Computed values

1. silicon, substitutional zinc complexed with iron at an interstitial site, charge -1, spin 3/2, about C3v symmetry, nucleus: Si with 4 Si at 2.34 to 2.36 Å, 4.8 Å from the atom with the most spin, mean of 3 alike: r2SCAN on HSE06 geometries (remark: the isotropic part lacks core polarization) isotropic ²⁹Si hyperfine coupling a 1.58 MHz, axial ²⁹Si hyperfine coupling b (A∥ = a + 2b) -0.77 MHz
2. α-quartz SiO2 (P3221), Sn on Si's site next to a vacancy of O, charge -1, spin 1/2, about C1 symmetry, nucleus: Si with 3 O at 1.63 to 1.64 Å, 2.7 Å from the atom with the most spin: DFT-HSE06 (remark: the isotropic part lacks core polarization) isotropic ²⁹Si hyperfine coupling a -816 MHz, axial ²⁹Si hyperfine coupling b (A∥ = a + 2b) -30.9 MHz
3. 4H-silicon carbide (P6_3mc), carbon self-interstitial, 4H polytype, charge 0, spin 1, about Cs symmetry, nucleus: Si with 4 C at 1.78 to 1.88 Å, 2.56 Å from the atom with the most spin: DD-PBE0 on HSE06 geometries (remark: the isotropic part lacks core polarization) isotropic ²⁹Si hyperfine coupling a -47.5 MHz, axial ²⁹Si hyperfine coupling b (A∥ = a + 2b) -3.47 MHz
4. β-silicon nitride, substitutional carbon impurity at the silicon site, charge -3, spin 1/2, about C1 symmetry, nucleus: Si with 4 N at 1.71 to 2.13 Å and 1 C at 1.94 Å, 1.94 Å from the atom with the most spin: DD-PBE0 on HSE06 geometries (remark: this charge is never the stable one; the isotropic part lacks core polarization) isotropic ²⁹Si hyperfine coupling a 28.2 MHz, axial ²⁹Si hyperfine coupling b (A∥ = a + 2b) 1.61 MHz